DFT results

PBEsol on r2SCAN+rVV10 geometries gives Nb-for-Ti substitution at the (100) 180° domain wall of tetragonal BaTiO3 (with a and b clamped to SrTiO3, charge +1, defect at (0.5, 0.5, 0.5) of the non-polar parent's cell, one defect per 65 Å² of wall, wall moving held flat) (remark: not checked against measurements; uncorrected for its images' field, which can attract the wall) a barrier for the wall to step through the defect (easier direction) of 0.257 eV and a barrier for the wall to step through the defect (harder direction) of 0.258 eV.
HSE06 on r2SCAN+rVV10 geometries predicts that manganese substituting for zinc at the 180-degree domain wall on (21-30) in wurtzite ZnO (an IDB* with a kink every 2½ cells, whose step moves those kinks, charge 0, one defect per 89 Å² of wall) (remark: not checked against measurements) has a barrier for the wall to step through the defect (easier direction) of 0.466 eV, a barrier for the wall to step through the defect (harder direction) of 0.466 eV, a highest overall climb for the wall to pass the defect (easier direction) of 0.513 eV, a highest overall climb for the wall to pass the defect (harder direction) of 0.519 eV and a barrier for the same area of wall without the defect of 0.486 eV.
HSE06 on r2SCAN+rVV10 geometries gives gadolinium substituting for gallium at the 180-degree domain wall on (21-30) in wurtzite GaN (an IDB* with a kink every 2½ cells, whose step moves those kinks, charge 0, one defect per 87 Å² of wall) (remark: not checked against measurements) a barrier for the wall to step through the defect (easier direction) of 0.854 eV, a barrier for the wall to step through the defect (harder direction) of 0.872 eV, a highest overall climb for the wall to pass the defect (easier direction) of 1.269 eV, a highest overall climb for the wall to pass the defect (harder direction) of 1.362 eV and a barrier for the same area of wall without the defect of 1.137 eV.